DFT results

PBEsol ΔSCF on r2SCAN+rVV10 geometries predicts that a surface Zn atom (bonded to 3 O, and to N of the adsorbate; 1.6 Å below the adsorbate-free surface's top heavy atom) beside intact adsorbed Sn(NMe2)4 on bare, unpassivated amorphous InGaZnO4 (areal coverage of 0.86 per square nanometer) (remark: its lab check passed, but had no case like this; one small patch, and a learned potential made the glass) has a zinc 2p3/2 core-electron binding energy shift (ΔCEBE) from the same level in the substrate of 0.29 eV.